First-principles data

Task: estimate the r²SCAN+SOC result for Mg2HfGa5 (space group C2/m) (remark: doubtful).
Answer: density of states within about 0.4 eV of the Fermi level 0.336 states/eV per atom

Task: estimate the HSE06+D3 result for MgSbSe3 (space group R-3).
Answer: onset of strong absorption (10 per μm) 2.304 eV, reflectance at 589 nm 28.85 %, refractive index at 589 nm 3.317, extinction coefficient at 589 nm 0.107, refractive index at 193 nm 2.263 and extinction coefficient at 193 nm 1.659

Task: estimate the PET-OMat-S (machine-learned potential) result for tetragonal Ti4CrGe3 (101) (space group I4/mcm, no. 140) (slab thickness = 6.6 Å).
Answer: surface energy 1.8 J/m²

Task: estimate the HSE result for tetragonal ErFe2B2 (space group I4/mmm, no. 139).
Answer: calculated band gap 0.0 eV

Task: estimate the DFT-LDA result for Hg13Bi2Se9Te6 (space group Cm) (middle pair).
Answer: calculated gap between filled and empty levels 0.000 eV

Q: What does r²SCAN give for rhombohedral InGa5NP4As (space group R3, no. 146)?
A: The hole mass (harmonic mean over directions) is 0.241 m_e and the energy of mixing from In6NP4As and Ga6NP4As in the R3 structure is 2.598 meV/atom.

Q: What does HSE give for tetragonal PdAu4Ag4 (space group I4/mmm, no. 139)?
A: The density of states within about 0.2 eV of the Fermi level is 0.206 states/eV per atom.

Task: estimate the GGA-PBEsol result for orthorhombic HfPdAu2 (001) (space group Pmmn, no. 59) (slab thickness = 15.0 Å).
Answer: surface energy 1.6 J/m²

Task: estimate the GGA-PBEsol result for a neutral Li-site vacancy (V_Li) in orthorhombic LiNb2O4 (space group Pnnm, no. 58) (pure-element reservoirs, 28-atom supercell).
Answer: formation energy 3.3 eV

Task: estimate the PBEsol+DMFT result for Co4NiVS8 (space group R3m).
Answer: largest lasting moment of a d shell in the paramagnet 0.974 μB and largest instantaneous moment of a d shell 1.773 μB

Task: estimate the r²SCAN+SOC result for rhombohedral HfZn3Al3 (space group R-3m, no. 166).
Answer: formation energy -0.2 eV per atom

Q: What does r²SCAN give for tetragonal Co2Pt2Ni3 (101) (space group I4/mmm, no. 139) (slab thickness = 7.8 Å)?
A: The mean distance to the nearest neighbour is 2.421 Å, the distance between the film's outermost nuclei is 6.898 Å and the shortest distance between two atoms is 2.329 Å.

Q: What does GGA-PBEsol give for Ga incorporated on the Al sublattice (Ga_Al) in tetragonal MgZr6Al (space group P4/mmm, no. 123) (1-in-4 replacement)?
A: The substitution energy is -0.2 eV.

Q: What does GGA-PBEsol give for N substituting for As in B4PAsSb2 (space group Pmm2) (1 in 8)?
A: The substitution energy is 1.5 eV.

Task: estimate the HLE16 result for the (11-20) surface of RbK3Na2As2 (space group P3m1) (5.3 Å film).
Answer: electron affinity 1.7 eV

Q: What does GGA-PBEsol give for hexagonal TiMo3C2N2 (space group P-6m2, no. 187)?
A: The density of states within about 0.4 eV of the Fermi level is 0.515 states/eV per atom.

Task: estimate the LDA (VWN) result for tetragonal TaW2Mo2Si10 (space group I4/mmm, no. 139).
Answer: density of states within about 0.4 eV of the Fermi level 0.178 states/eV per atom

Q: What does r²SCAN give for the (010) surface of FeCo5Ni12 (space group Cmmm) (10.5 Å film)?
A: The magnetic moment is 1.1 μB per atom.

Task: estimate the r²SCAN result for a neutral Ti-on-W antisite in TiW2 (space group Fd-3m) (24-atom cell).
Answer: density of states within about 0.4 eV of the Fermi level 0.555 states/eV per atom

Task: estimate the HSE03 result for hexagonal RbAlPH (space group P6_3mc, no. 186).
Answer: calculated band gap 2.8 eV

Task: estimate the r²SCAN result for the (100) surface of Nb2S (space group C2/m) (6.8 Å film).
Answer: work function 3.9 eV

Task: estimate the OFR2 result for B incorporated on the P sublattice (B_P) in cubic BaPdP (space group P2_13, no. 198) (1-in-16 replacement).
Answer: density of states within about 0.4 eV of the Fermi level 0.428 states/eV per atom

Q: What does r²SCAN give for Ni substituting for Pt (site 1 of 2) in D022 VPt3 (space group I4/mmm) (1 in 24) (remark: doubtful)?
A: The substitution energy is 0.1 eV.

Q: What does GGA-PBEsol give for tetragonal BeH2 (110) (space group I-42d, no. 122) (slab thickness = 13.9 Å)?
A: The ionization energy is 7.4 eV.